r2SCAN gives a neutral Sr vacancy (V(Sr)) in MgPSr3 in Pm-3m (40 atoms/cell) an average nearest-neighbor outward relaxation at the defect site of 0.039 Å and a largest displacement of a host atom of 0.247 Å.

PBEsol gives a neutral Sb vacancy (V(Sb)) (site 5 of 5) in Ga4In2PSb5 in P3m1 (48 atoms/cell) an average nearest-neighbor outward relaxation at the defect site of -0.401 Å and a largest displacement of a host atom of 0.662 Å.

r2SCAN gives a neutral Al antisite on the Ta site (Al(Ta)) (site 1 of 3) in AlC4CrTa6 in P-6m2 (48 atoms/cell) an average nearest-neighbor outward relaxation at the defect site of -0.025 Å and a largest displacement of a host atom of 0.051 Å.

r2SCAN+D3(BJ) predicts that a neutral Pt antisite on the Sn site (Pt(Sn)) in HfPtS6Sn in P3m1 (36 atoms/cell) has an average nearest-neighbor outward relaxation at the defect site of -0.154 Å and a largest displacement of a host atom of 0.161 Å.